Calculations on tetragonal Cu5SnP (space group #123) with r2SCAN yield a mean Bader basin volume (Cu) of 12.5 Å³, a mean Bader basin volume (Sn) of 18.6 Å³ and a mean Bader basin volume (P) of 15.7 Å³. Calculations on orthorhombic HfZrPd2 (space group #26) with r2SCAN yield a mean Bader basin volume (Hf) of 14.8 Å³, a mean Bader basin volume (Zr) of 14.5 Å³ and a mean Bader basin volume (Pd) of 22.9 Å³. Calculations on cubic Dy4Rh7Ge6 (space group #229) with r2SCAN yield a mean Bader basin volume (Dy) of 14.8 Å³, a mean Bader basin volume (Rh) of 18.3 Å³ and a mean Bader basin volume (Ge) of 17.1 Å³. Calculations on C12H12CdO6 (space group C2/c) with r²SCAN+rVV10 yield a mean Bader basin volume (Cd) of 15.7 Å³, a mean Bader basin volume (H) of 4.7 Å³, a mean Bader basin volume (C) of 9.9 Å³ and a mean Bader basin volume (O) of 16.5 Å³. With r²SCAN+rVV10, we obtain for rhombohedral TlCeSe2 (space group #166) a mean Bader basin volume (Tl) of 31.8 Å³, a mean Bader basin volume (Ce) of 21.5 Å³ and a mean Bader basin volume (Se) of 35.4 Å³. With r2SCAN, we obtain for Cs4Na3CeF12 (space group Im-3m) a mean Bader basin volume (Cs) of 33.4 Å³, a mean Bader basin volume (Na) of 8.1 Å³, a mean Bader basin volume (Ce) of 14.9 Å³ and a mean Bader basin volume (F) of 16.7 Å³. Calculations on monoclinic Sn3AsS6 (space group #11) with r²SCAN+rVV10 yield a mean Bader basin volume (Sn) of 19.0 Å³, a mean Bader basin volume (As) of 20.5 Å³ and a mean Bader basin volume (S) of 27.7 Å³. With r²SCAN+U, we obtain for orthorhombic LiAgNiF4 (space group #74) a mean Bader basin volume (Li) of 3.2 Å³, a mean Bader basin volume (Ag) of 20.3 Å³, a mean Bader basin volume (Ni) of 9.2 Å³ and a mean Bader basin volume (F) of 13.7 Å³. Calculations on PmOI (space group P4/nmm) with r²SCAN+rVV10 yield a mean Bader basin volume (Pm) of 17.4 Å³, a mean Bader basin volume (O) of 13.0 Å³ and a mean Bader basin volume (I) of 44.5 Å³. With r2SCAN, we obtain for tetragonal Pd2CuIn3 (space group #123) a mean Bader basin volume (Pd) of 18.6 Å³, a mean Bader basin volume (Cu) of 14.7 Å³ and a mean Bader basin volume (In) of 17.2 Å³. Calculations on tetragonal VNi2Pd (space group #139) with r2SCAN yield a mean Bader basin volume (V) of 9.4 Å³, a mean Bader basin volume (Ni) of 11.8 Å³ and a mean Bader basin volume (Pd) of 15.4 Å³. With r²SCAN+U, we obtain for monoclinic FeVO3 (space group #14) a mean Bader basin volume (Fe) of 9.6 Å³, a mean Bader basin volume (V) of 7.1 Å³ and a mean Bader basin volume (O) of 12.2 Å³.